DFT results

Calculations on Si on C's site near the interface of nitrided SiO2 on the polar faces of 4H-SiC (0.4 Å into the 4H-SiC from interface 2, the C face, (000-1), of 4H-SiC against nitrided SiO2, at a site bonded to 1 O + 3 Si) with HSE06 (remark: one site in one model; one charge is only metastable; includes a wider rearrangement of the stack; not converged with the cell's size; this method missed its lab check; includes rebonding) yield a vertical level above valence band of 4H-SiC (charge +2 to +1) of 1.72 eV, a relaxation energy after the vertical transition (charge +2 to +1) of 1.90 eV and a mass-weighted displacement ΔQ between the charge states (+2/+1) of 14.4 amu^½ Å.

With r2SCAN on HSE06 geometries, we obtain for Ti substituting for Hf neighboring Al substituting for Si in hafnon (HfSiO₄) (charge 0, spin 1/2, about Cs symmetry, nucleus: Si with 4 O at 1.63 Å, 3.19 Å from the atom with the most spin) (remark: the isotropic part lacks core polarization) an isotropic ²⁹Si hyperfine coupling a of 3.69 MHz and an axial ²⁹Si hyperfine coupling b (A∥ = a + 2b) of -0.30 MHz.

Calculations on a surface Zn atom (bonded to 3 O, and to N of the adsorbate; 1.0 Å below the adsorbate-free surface's top heavy atom) beside intact adsorbed HfCp(NMe2)3 on (0001)-oriented wurtzite-phase ZnO, surface-hydroxylated to 5.6 bridging OH groups/nm² (at a coverage of 0.92/nm²) with PBEsol ΔSCF on r2SCAN+rVV10 geometries (remark: its lab check passed, but had no case like this; the slab has an unscreened polarization field; partly dissociated, with a bond stretched by over 18%; the slab's own field lowers the top's lines by roughly 0.2 eV against the substrate's; a bond of the surface opens; less sure, as electrons probably drifted into a level that the hole pulls down) yield a core-level Zn 2p3/2 binding-energy shift (relative to the substrate's own line) of 0.03 eV.

Calculations on a C atom (bonded to 3 H and N) of intact adsorbed HNEtMe on bare (110)-oriented molybdenum surface (at a coverage of 0.89/nm²) with RPBE ΔSCF on r2SCAN+rVV10 geometries (remark: not checked against measurements) yield a core-level C 1s binding-energy shift (relative to C bonded to 3 H and N in gaseous HNEtMe, after adding the adsorbate-free surface's work function) of -1.00 eV.

With HSE06 on r2SCAN geometries, we obtain for an O atom (bonded to 2 In and 2 Zn at 1.98 to 2.24 Å) in amorphous In-Zn oxide (In:Zn = 1:3) (defect-free, quenched sample 6) (remark: such values missed their lab check; a learned potential made the glass) a quadrupole coupling C_Q of ¹⁷O of 2.96 MHz.

Calculations on dissolved Ir in ZrN (Fm-3m) (rich limits set by the pure elements or spontaneous vacancies, ignoring other compounds) with PBEsol on r2SCAN geometries (remark: not checked against measurements) yield an equilibrium activation energy of diffusion as an interstitial, from its most stable site (Zr-rich) of 6.64 eV and an equilibrium activation energy of diffusion as an interstitial, from its most stable site (N-rich) of 7.28 eV.

With PW6B95-D3(BJ)//ωB97X-D3(BJ), we obtain for the vapor-phase abstraction reaction of SiH₂I₂ with bromine atoms producing SiHI₂ and HBr (remark: the same calculation in ωB97M-V missed its lab check on activation energies; the saddle lies below the separated products) an activation enthalpy at 298 K (from separated reactants, doublet path) of -24.0 kJ/mol.

With optB88-vdW on rev-vdW-DF2 geometries, we obtain for an ordered monolayer of the amine C4H11N (R-NH2 → RNH2*, R = butyl) on pristine (110) surface of rutile GeO₂ (remark: this kind of calculation missed its lab check; sensitive to the slab's thickness; at one density or more, not every molecule is bonded to the surface) a packing density with the lowest energy per molecule (out of 2.8, 3.74 and 4.2) of 2.80 molecules/nm².

Calculations on the etch reaction LaCl3(s) + H2(g) → LaHCl2(g) + HCl(g) of LaCl₃ in its bulk form (P63/m) with rev-vdW-DF2//r2SCAN+rVV10 (remark: only r2SCAN+rVV10 has a lab check's verdict) yield an overall reaction energy per atom removed of 5.61 eV.

With r2SCAN+rVV10, we obtain for the reaction Ge-Se + H2O → Ge-OH + H-Se of one molecule with one Ge-Se bond in GeSe₂ glass (initial adsorbate-free structure, one representative bond, r = 2.39 Å, attacked atom Ge (neighbors Se ×4), leaving atom Se (neighbors Ge ×2, bond angle 78°)) (remark: a learned potential made the glass) a Bader charge of the attacked Ge of 0.98 e and a Bader charge of the leaving Se of -0.52 e.

With PBEsol, we obtain for C interstitial at the coincidence-site-lattice interface between RuAl(110) and O-terminated α-SiO₂(0001) (quartz) (A = 1.26 nm² per solute, coincidence lattice of 10:6 surface meshes, azimuthal rotation 0°, SiO₂ strained by 1.1% and -1%) (remark: not checked against measurements; an idealized interface, with no sites tried inside the SiO2; the partner has distorted; the interface was relaxed in a higher electronic state) a segregation energy from an interstitial site in bulk RuAl (negative if bound) (most stable site) of -0.64 eV.

With LAK with a full core hole on r2SCAN geometries, we obtain for an O atom (neighbours Zn at 2.10 Å (which has 5 O), In at 2.20 Å (5 O), In at 2.27 Å (5 O), In at 2.33 Å (6 O); 2.66 Å from the defect) at an O vacancy (charge +2; the missing O was bonded to 2 In and 2 Zn; nearest metals Zn at 2.5 Å, Zn at 2.5 Å, In at 2.5 Å, In at 3.0 Å and Zn at 3.1 Å) in a-InGaZnO (In:Ga:Zn = 2:1:3) (broadened by 1 eV, energy scale aligned to the experimental peak of ZnO) (remark: such values missed their lab check; a learned potential made the glass) an onset of the O K-edge absorption (where the cross-section reaches 0.25 Mb) of 531.13 eV, a centroid of the O K-edge absorption (over 528 to 548 eV) of 537.83 eV, a peak energy of the O K-edge absorption (1st of 3 peaks) of 532.9 eV, a peak energy of the O K-edge absorption (2nd of 3 peaks) of 538.3 eV and a peak energy of the O K-edge absorption (3rd of 3 peaks) of 546.7 eV.

Calculations on the reaction Ga(C2H5)3(g) → Ga(C2H5)2* + C2H5* (dissociative adsorption; Ga(C2H5)2 goes to the As atom and C2H5 to the Ga atom) at two bonded surface atoms (bare Ga and bare As) on clean (110) surface of GaAs (periodic surface cell, 1.35 nm²) with rev-vdW-DF2//r2SCAN+rVV10 (remark: not checked against measurements) yield an adsorption energy before reaction (negative if bound) of -1.07 eV and a reaction energy (from the separated reactants to the product) of -1.35 eV.

Calculations on atomic H on CsCl-type RuSi (110), Ru/Si termination, Cl precoverage 7.2 nm⁻² (cell cross-section 0.97 nm^2) with optB88-vdW//rev-vdW-DF2 (remark: the same calculation in rev-vdW-DF2 missed its lab check on clean surfaces) yield a formation energy (against H2(g)) of 0.01 eV and a change in adsorption energy from the clean surface (positive if weaker) of 0.20 eV.

Calculations on Hf substituting for Al neighboring C substituting for Al in alpha-Al₂O₃ (charge +1, spin 1/2, about C3 symmetry, nucleus: Al with 6 O at 1.77 to 2.21 Å, 3.0 Å from the atom with the most spin, mean of 3 alike) with HSE06 (remark: this charge is never the stable one; the isotropic part lacks core polarization) yield a principal ²⁷Al hyperfine value (smallest in size) of 5.01 MHz, a principal ²⁷Al hyperfine value (middle in size) of 5.37 MHz and a principal ²⁷Al hyperfine value (largest in size) of 8.56 MHz.

With r2SCAN+rVV10, we obtain for the reaction Sn(NH3)2* + 4 F* → Sn vacancy + SnF4(NH3)2(g) at a top Sn atom (originally bonded to 5 O and 1 F) on fluorinated rutile SnO2(110), with 9.3 F per nm² (1.29 nm² cell) (remark: not checked against measurements; a state may be metastable; sensitive to the slab's thickness) a desorption energy of the etch product of 3.99 eV.

With PBE0-D3(BJ) on r2SCAN+rVV10 geometries, we obtain for the reaction Nb-O + CH3OH → Nb-OCH3 + H-O of one molecule with one Nb-O bond in Nb₂O₅ glass (for one 1.8 Å Nb–O bond selected for low product energy, attacked Nb coordinated by 5 O, leaving O by 2 Nb, Nb–O–Nb angle 142°) (remark: barely checked against measurements; a learned potential made the glass; other bonds change too; probably about 0.2 eV too low, to judge by coupled cluster on molecules; the search is unsure in glasses with a metal; the attacked bond doesn't fully break) a transition-state energy (relative to the free gas and the empty glass) of 0.70 eV and an activation barrier (from the molecule's lowest state beside the bond) of 0.98 eV.

Calculations on interstitial N neighboring B substituting for Ga in hexagonal GaN (charge +2, Cs symmetry, local vibrational mode: the 8th highest of 11, mostly of atoms other than the defect's N and B, in a phonon gap) with r2SCAN yield a share of the mode's kinetic energy (on an N 1.40 Å from the defect's N, the higher in share of 2 such) of 0.34, a share of the mode's kinetic energy (on an N 1.40 Å from the defect's N, the lower in share of 2 such) of 0.34, a share of the mode's kinetic energy (on an N 1.46 Å from the defect's B) of 0.08 and a share of the mode's kinetic energy (on the defect's N) of 0.08.

Calculations on Bi substituting for Mg in cubic ordered Mg₀.₂₅Zn₀.₇₅Se (P-43m, No. 215) (atomically ordered alloy) with r2SCAN (remark: this charge state isn't settled) yield a distance from the Bi atom to its nearest neighbour, Se (charge +2) of 2.74 Å and a displacement of the Bi atom from the lattice site (charge +2) of 0.00 Å.

Calculations on a Zn atom (bonded to 4 O; 3.05 Å from the defect) at an O vacancy (charge 0; the missing O was bonded to 2 In, 1 Ga and 1 Zn; nearest metals Ga at 1.5 Å, In at 2.1 Å, In at 2.6 Å, Zn at 2.9 Å and Zn at 3.0 Å) in a-InGaZnO (In:Ga:Zn = 3:2:1) with r2SCAN (remark: such values missed their lab check; a learned potential made the glass) yield a quadrupole coupling C_Q of ⁶⁷Zn of 30.5 MHz and a field-gradient asymmetry η of 0.62.

Calculations on substitutional magnesium on an ruthenium site in a-Ru₈₀P₂₀ (averaged over the different sites) with RPBE on r2SCAN geometries (remark: the same calculation in r2SCAN missed its lab check; a learned potential made the glass; other atoms move most in some hops; some hops end in hardly any well; only 2 sites gave a value; sites were chosen for an easy hop of the host's atom) yield an activation energy of the vacancy hop relative to Ru's own (barrier difference less binding) of -0.96 eV.

Calculations on the ligand transfer F* + AlH(CH3)2 → H* + AlF(CH3)2, which hands H to a top Ga atom (originally bonded to 3 F and 2 O) on fluorine-passivated β-Ga₂O₃(010) with 11.6 fluorine atoms per nm² (1.37 nm^2 surface supercell) with rev-vdW-DF2//r2SCAN+rVV10 (remark: r2SCAN+rVV10 missed its lab check on barriers; a lower path may exist; a more strongly bound state lies off this path; the surface is metastable, as it has a lower form) yield an overall barrier (largest rise from any state to a later one, desorption included) of 1.22 eV.

With PBEsol ΔSCF on r2SCAN+rVV10 geometries, we obtain for an F atom (bonded to C; one of 6 alike) of intact adsorbed hexafluoroacetylacetone (enol) on hydroxylated monoclinic ZrO2(-111), with 4.5 bridging OH per nm² (coverage 0.75 per nm²) (remark: not checked against measurements; at best metastable, as a reacted form is lower; a bond of the surface opens) a core-level F 1s binding-energy shift (relative to F bonded to C in gaseous Hhfac, a mean over 6 such atoms) of -1.69 eV.

Calculations on layered hexagonal phase of Al₀.₆₇Sc₀.₃₃N containing zinc at 8.33% and hafnium at 8.33% of the cation sites, constrained to stay flat (zero pressure, one Al₂₄Sc₁₆Hf₄Zn₄N₄₈ SQS) with PBEsol (remark: not checked against measurements) yield a lattice constant a of 3.479 Å and a lattice constant c of 4.358 Å.